Computed values

Formula  Space group  System  Method  Remark  Result
GeSi7  Pm, #6  -  GFN1-xTB (tight binding)  without LO-TO splitting  highest Γ-point phonon frequency 443 1/cm
K2NiF4-type F4MnRb2  -  -0.75% biaxial strain in the (001) plane  LDA  -  max. atomic spin moment ms 4.772 Bohr magnetons
Bi2FeSe4  -  two-dimensional structure  MS2  -  electron work function 5.00 eV
AlAs4In5P2  Pm, #6  -2.4% biaxial strain in the (001) plane, other dimensions held  PBE  -  average nearest-neighbour interatomic distance 2.531 Å; distance from arsenic to the closest atom in its first coordination shell 2.460 Å; longest As–neighbour distance in the first coordination sphere 2.641 Å
Al2EuSi2  P-3m1, #164  on the lattice of CaAl2Si2  r2SCAN+rVV10  -  max. atomic spin moment ms 6.455 Bohr magnetons
B4Ti3V  Pm, #6  +3% biaxial strain in the (001) plane  PBE  -  lattice parameter a 4.645 Å; cell length b 3.114 Å; lattice parameter c 5.930 Å; density ρ 4.604 g cm⁻³; average nearest-neighbour interatomic distance 2.084 Å; distance from vanadium to the closest atom in its first coordination shell 2.286 Å
CdIn2Mg2O8Si  Cm, #8  +1.6% biaxial strain in the (001) plane, other dimensions held  PBE  -  electron effective mass m* 0.25 m₀
InN6Sc4Y  C2/m, #12  -  SevenNet-0 (machine-learned potential)  -  lowest optical-branch frequency at the BZ center (negative for an imaginary mode) 133.5 1/cm